{"formula": "tetragonal Sr4InS5 (strontium indium sulfide)", "sg": "I4", "xc": "r²SCAN+rVV10", "Sr-4d N(EF) per eV per Sr atom": 0.037, "In-5s N(EF) per eV per In atom": 0.65, "In-5p N(EF) per eV per In atom": 0.076, "S-3p N(EF) per eV per S atom": 0.098}
{"formula": "tetragonal EuCdBi2 intermetallic", "sg": "I4/mmm", "xc": "r²SCAN+rVV10", "Eu-5d N(EF) per eV per Eu atom": 0.16, "Eu-4f N(EF) per eV per Eu atom": 0.85, "Cd-4d N(EF) per eV per Cd atom": 0.005, "Bi-6s N(EF) per eV per Bi atom": 0.017, "Bi-6p N(EF) per eV per Bi atom": 0.28}
{"formula": "orthorhombic Y2Pd4Zn3 intermetallic", "sg": "Cmce", "xc": "r2SCAN", "Y-4d N(EF) per eV per Y atom": 0.62, "Pd-4d N(EF) per eV per Pd atom": 0.14, "Zn-3d N(EF) per eV per Zn atom": 0.009}
{"formula": "monoclinic Ag3Ni2PtO6 (silver nickel platinum oxide)", "sg": "C2/m", "xc": "r²SCAN+U", "Ag-4d N(EF) per eV per Ag atom": 0.22, "Ni-3d N(EF) per eV per Ni atom": 0.42, "Pt-5d N(EF) per eV per Pt atom": 0.57, "O-2p N(EF) per eV per O atom": 0.48}